At the r2SCAN+U level, Mn7V5O16 (manganese vanadium oxide) (space group P2_1/c, no. 14) shows a magnetization M of 0.00 Bohr magnetons per atom. According to r²SCAN, Zr4Mn2In5 intermetallic (space group P2/m, no. 10) has a magnetization M of 0.44 Bohr magnetons per atom. At the r2SCAN+U+rVV10 level, FeH2I5 (space group P2_1/m, no. 11) shows a magnetization M of 0.00 Bohr magnetons per atom. According to r²SCAN, YCrAl11 intermetallic (space group C2/m, no. 12) has a magnetization M of 0.00 Bohr magnetons per atom. According to r2SCAN+U, Cs3CuZn2F9 (space group C2/m) has a magnetization M of 0.00 Bohr magnetons per atom. According to r²SCAN, CrFeB2 (chromium iron boride) (space group Pmc2_1, no. 26) has a magnetization M of 0.90 Bohr magnetons per atom. According to r2SCAN+U, Li2MoOF5 (space group Cm, no. 8) has a magnetization M of 0.11 Bohr magnetons per atom. At the r2SCAN+U level, K3CrF6 (potassium chromium fluoride) (space group Fm-3m, no. 225) shows a magnetization M of 0.30 Bohr magnetons per atom. According to r2SCAN+U, FeBrO2 (space group P2/c, no. 13) has a magnetization M of 0.00 Bohr magnetons per atom. According to r²SCAN, HfMnGa intermetallic (space group Amm2, no. 38) has a magnetization M of 0.00 Bohr magnetons per atom. At the r2SCAN+U level, Rb3Na2UF9 (rubidium sodium uranium fluoride) (space group P-3m1, no. 164) shows a magnetization M of 0.13 Bohr magnetons per atom. At the r²SCAN level, MnRh4CuIn2 intermetallic (space group P4/mmm, no. 123) shows a magnetization M of 0.00 Bohr magnetons per atom. At the r2SCAN+U level, Mg2MnO4 (space group Cmmm) shows a magnetization M of 0.00 Bohr magnetons per atom. According to r²SCAN, Hf2Co3 intermetallic (space group Cmce, no. 64) has a magnetization M of 0.00 Bohr magnetons per atom. At the r²SCAN level, Sc4O (space group Pm-3m) shows a magnetization M of 0.69 Bohr magnetons per atom. According to r2SCAN+U+rVV10, AuVI6 (space group C2/m) has a magnetization M of 0.00 Bohr magnetons per atom.